Computed values

IrBe₅ [F-43m] / r2SCAN / Ir 5d PDOS at E_F (states/eV/Ir atom) 0.57
Pd3Cu5 [Cmmm] / r2SCAN / interband imaginary permittivity ε″ at 0.5 eV 16 / interband imaginary permittivity ε″ at 0.75 eV 16 / interband imaginary permittivity ε″ at 1 eV 23 / interband imaginary permittivity ε″ at 1.25 eV 22 / interband imaginary permittivity ε″ at 1.5 eV 21 / interband imaginary permittivity ε″ at 2 eV 17
Ca₃Mg₇Cu₄ [C2/m] / r2SCAN / average net Bader charge per Ca atom 1.33 e / average net Bader charge per Mg atom 1.04 e / average net Bader charge per Cu atom -2.82 e
Fe₂NiB₂ [P4/mbm] / r2SCAN / n(Fe 3d) per atom summed over filled states 6.7 / occupied Fe 3d band center relative to the Fermi level -3.08 eV / n(Ni 3d) per atom summed over filled states 8.7 / occupied Ni 3d band center relative to the Fermi level -2.66 eV / n(B 2p) per atom summed over filled states 2.8 / occupied B 2p band center relative to the Fermi level -5.07 eV
MgPt₂Si₂ [C2/m] / r2SCAN / ρλ figure of merit along the worst transport axis 23.0 ×10⁻¹⁶ Ω m²
Y₂RuSn₂ [C2/m] / r2SCAN / average net Bader charge per Y atom 1.64 e / average net Bader charge per Ru atom -1.46 e / average net Bader charge per Sn atom -0.90 e
La₂CoSi [P2₁/m] / r2SCAN / average Bader volume of La 26.6 Å^3 / average Bader volume of Co 22.0 Å^3 / average Bader volume of Si 26.0 Å^3
NiPtSbO₆ [P4₂nm] / r2SCAN+U / D(E_F) 0.21 per eV per atom